Formula & System & Functional & Remark & Result \\
\hline
metathesis reaction SiCl(CH3)3 + Si2H6 → SiH(CH3)3 + SiH3SiH2Cl in the gas phase & - & ωB97M-V//ωB97X-D3(BJ) & not checked against measurements & activation enthalpy at 298 K (from separated reactants, singlet path) 181.4 kJ/mol \\
gas-phase reaction InEt2(hmds) + H2O → InEt2(OH) + SiMe3(NHSiMe3) & hmds: bis(trimethylsilyl)amido & CCSD(T)//PBE0-D3(BJ) & not checked against measurements; the saddle lies below the separated products; the reactants first form a complex; the barrier from the reactants' complex may be much higher & activation enthalpy at 298 K (one step, from separated reactants) -20.7 kJ/mol \\
the gas-phase reaction Si(OCH3)3(CH2CH2CH3) + cyclo[CH2SiH2CH2SiH2] → Si(OCH3)2(CH2CH2CH3)(CH2SiH2CH2SiH2OCH3) & second reactant: a molecular model of a carbosilane ring of two Si; surface modeled: a low-k organosilicate & PW6B95-D3(BJ)//ωB97X-D3(BJ) & not checked against measurements & activation enthalpy at 298 K (from separated reactants, singlet path) 135.6 kJ/mol \\
gas-phase formation of Ta(SiH3)(CH3)3Cl and SiH3Cl from Ta(CH3)3Cl2 and Si2H6 by silylation & - & PW6B95-D3(BJ)//ωB97X-D3(BJ) & not checked against measurements & activation enthalpy at 298 K (from separated reactants, singlet path) 152.0 kJ/mol \\
gas-phase oxidative addition Mo(CH2CHCH2)Cp(CO) + H2O → MoH(CH2CHCH2)Cp(OH)(CO) & - & PW6B95-D3(BJ)//ωB97X-D3(BJ) & the same calculation in ωB97M-V missed its lab check on activation energies; part of the path wasn't followed, so the barrier may be higher & activation enthalpy at 298 K (from separated reactants, singlet path) 29.9 kJ/mol \\
addition reaction WOF4 + H2O → W(OH)2F4 in the gas phase & - & PW6B95-D3(BJ)//ωB97X-D3(BJ) (ωB97X-V for some structures) & not checked against measurements & activation enthalpy at 298 K (from separated reactants, singlet path) 66.0 kJ/mol \\
gas-phase reaction La(OMe)3 → LaH(OMe)2 + HCHO & - & ωB97M-V//PBE0-D3(BJ) & not checked against measurements; the saddle lies below the separated products; a lower saddle may have been missed & activation enthalpy at 298 K (one step) 193.5 kJ/mol; Gibbs energy of activation at 298 K and 1 bar (one step) 193 kJ/mol; Gibbs energy of activation at 500 K and 1 bar (one step) 192 kJ/mol; Gibbs energy of activation at 700 K and 1 bar (one step) 191 kJ/mol \\
gas-phase reaction In(acac)3 + HF → InF(acac)2 + Hacac & acac: acetylacetonato & PBE0-D3(BJ) & not checked against measurements; the saddle lies below the separated products; the barrier from the reactants' complex may be much higher & activation enthalpy at 298 K (one step, from separated reactants) 9.6 kJ/mol; activation entropy at 298 K and 1 bar (one step, from separated reactants) -150 J/(mol K) \\
gas-phase reaction cyclo[C(CH3)CH2CH2CH2CH2CH] → cyclo[C(CH3)CHCH2CH2CHCH] + H2 & - & PBE0-D3(BJ) & the same calculation in ωB97M-V missed its lab check on main-group barriers & activation enthalpy at 298 K (one step) 248.5 kJ/mol; activation entropy at 298 K and 1 bar (one step) -2 J/(mol K) \\
gas-phase reaction HfCp2(OiPr)2 → HfCp2(OH)(OiPr) + propene & - & ωB97M(2)//PBE0-D3(BJ) & not checked against measurements & activation enthalpy at 298 K (one step) 262.4 kJ/mol \\
the gas-phase ligand exchange PtCl2(CO)2 + BH3 → PtHCl(CO)2 + BH2Cl & - & ωB97M-V//ωB97X-D3(BJ) & not checked against measurements & activation enthalpy at 298 K (from separated reactants, singlet path) -14.9 kJ/mol \\
the gas-phase reaction SeBr2 + H2O → SeBr(OH) + HBr & - & PBE0-D3(BJ) & not checked against measurements; the barrier from the reactants' complex may be much higher & activation enthalpy at 298 K (one step, from separated reactants) 85.0 kJ/mol; activation entropy at 298 K and 1 bar (one step, from separated reactants) -145 J/(mol K) \\